Simulation summary

When the net reaction TiF4 (gas) + 4/3 NH3 (gas) ⟶ TiN (solid) + 1/6 N2 (gas) + 4 HF (gas) is calculated with optB88-vdW//rev-vdW-DF2 (remark: this method missed its lab check, putting depositions too far uphill), the electronic reaction energy is 3.15 eV, the reaction free energy with each gas at 1 bar (200 °C) is 1.99 eV, the reaction free energy with each gas at 1 bar (300 °C) is 1.78 eV and the reaction free energy with each gas at 1 bar (400 °C) is 1.57 eV.
We ran optB88-vdW//rev-vdW-DF2 on the reaction Mo(PF3)6(g) + 4 SiHCl3(g) → MoSi2(s) + 2 SiCl4(g) + 6 PF3(g) + 4 HCl(g) (remark: this method missed its lab check, putting depositions too far uphill) and found that its electronic reaction energy is 5.25 eV, its reaction free energy with each gas at 1 bar (200 °C) is -0.23 eV, its reaction free energy with each gas at 1 bar (300 °C) is -1.27 eV and its reaction free energy with each gas at 1 bar (400 °C) is -2.29 eV.
When the reaction HfCl4(g) + 4 SiH2Cl2(g) → HfSi2(s) + 2 SiCl2(g) + 8 HCl(g) is calculated with r2SCAN+rVV10//rev-vdW-DF2 (remark: this method missed its lab check, putting depositions too far uphill), the electronic reaction energy is 10.55 eV, the reaction free energy with each gas at 1 bar (200 °C) is 7.26 eV, the reaction free energy with each gas at 1 bar (300 °C) is 6.63 eV and the reaction free energy with each gas at 1 bar (400 °C) is 5.99 eV.
We ran RPBE//rev-vdW-DF2 on the reaction 2 Ni(iPr-amd)2(g) + 7 Al(CH3)3(g) → Ni2Al3(s) + 4 Al(iPr-amd)(CH3)2(g) + 13 CH3(g) (iPr-amd: N,N'-diisopropylacetamidinate) (remark: this method missed its lab check, putting depositions too far uphill) and found that its electronic reaction energy is 10.46 eV, its reaction free energy with each gas at 1 bar (200 °C) is 4.61 eV, its reaction free energy with each gas at 1 bar (300 °C) is 3.60 eV and its reaction free energy with each gas at 1 bar (400 °C) is 2.61 eV.
We ran rev-vdW-DF2 on the reaction Ni(tmeda)Cl2(g) + HCHO(g) → Ni(s) + tmeda(g) + CO(g) + 2 HCl(g) (tmeda: tetramethylethylenediamine) (remark: this method missed its lab check, putting depositions too far uphill) and found that its electronic reaction energy is 1.06 eV, its reaction free energy with each gas at 1 bar (200 °C) is -0.70 eV, its reaction free energy with each gas at 1 bar (300 °C) is -1.01 eV and its reaction free energy with each gas at 1 bar (400 °C) is -1.32 eV.
When the reaction 11 HfCpCl3(g) + 1/2 Si2Cl6(g) → Hf2Si(s) + 9 HfCl4(g) + 55/2 C2H2(g) is calculated with rev-vdW-DF2 (remark: this method missed its lab check, putting depositions too far uphill), the electronic reaction energy is 69.06 eV, the reaction free energy with each gas at 1 bar (200 °C) is 46.49 eV, the reaction free energy with each gas at 1 bar (300 °C) is 42.36 eV and the reaction free energy with each gas at 1 bar (400 °C) is 38.21 eV.
We ran rev-vdW-DF2 on the reaction CoCp2(g) + CH3CH2OH(g) → Co(s) + 2 CpH(g) + CH3CHO(g) (remark: this method missed its lab check, putting depositions too far uphill) and found that its electronic reaction energy is 0.51 eV, its reaction free energy with each gas at 1 bar (200 °C) is -0.39 eV, its reaction free energy with each gas at 1 bar (300 °C) is -0.55 eV and its reaction free energy with each gas at 1 bar (400 °C) is -0.70 eV.
When the reaction Cu(hfac)(vtms)(g) + 3/2 (CH3)3CNH2(g) → Cu(s) + 1/2 Hhfac(g) + vtms(g) + 3/2 CH3C(CH2)CH3(g) + 3/2 HCN(g) + CO(g) + 3 HF(g) (Hhfac: hexafluoroacetylacetone (enol), hfac: hexafluoroacetylacetonate, vtms: vinyltrimethylsilane, SiC5H12) is calculated with r2SCAN+rVV10//rev-vdW-DF2 (remark: this method missed its lab check, putting depositions too far uphill), the electronic reaction energy is 4.33 eV, the reaction free energy with each gas at 1 bar (200 °C) is -0.81 eV, the reaction free energy with each gas at 1 bar (300 °C) is -1.77 eV and the reaction free energy with each gas at 1 bar (400 °C) is -2.73 eV.